When the neutral Rh vacancy (V_{Rh}) in tetragonal MgY2Rh (No. 123) (32-atom cell, from the pure elements) is calculated with r²SCAN, the formation energy E_f is 1.89 eV.
When the neutral B self-interstitial (B_{i}) in trigonal YPd3AuB (No. 162) (36-atom cell, from the pure elements) is calculated with HSE (remark: doubtful: it includes the strain energy of another functional's geometry), the formation energy E_f is 1.90 eV.
When a neutral Se vacancy (site 6 of 6) in a sheet of Hf3ZrS2Se6 (36-atom cell, from the pure elements) is calculated with r²SCAN (remark: doubtful), the formation energy E_f is 3.53 eV.
When a neutral Cd antisite on the K site (Cd_{K}) (6-fold site) in triclinic K2Cd3SnP4 (No. 1) (30-atom cell, from the pure elements) is calculated with GGA-PBEsol, the formation energy E_f is 2.04 eV.
We ran PET-OMAD-S (machine-learned potential) on a neutral H interstitial in Ca2PdAu (P4/mmm) (32-atom cell, from the pure elements) and found that its formation energy E_f is -0.56 eV.
When a neutral F interstitial defect (F_{i}) in tetragonal Hf2ZrTiO8 (No. 111) (24-atom cell, from the pure elements) is calculated with SevenNet-0 (machine-learned potential), the formation energy E_f is 0.20 eV.
When a neutral Rb interstitial in RbNaPtF6 (P312) (27-atom cell, from the pure elements) is calculated with r²SCAN (remark: doubtful), the formation energy E_f is -1.75 eV.
When a neutral Br antisite on the Cl site (Br_{Cl}) in orthorhombic SnClBr (No. 62) (24-atom cell, from the pure elements) is calculated with rVV10, the formation energy E_f is 0.35 eV.